Formula	Space group	Case	Method	RPBE adsorption energy of CH<sub>3</sub> [eV]
Gd2In	P63/mmc	(11-20) surface	RPBE	0.10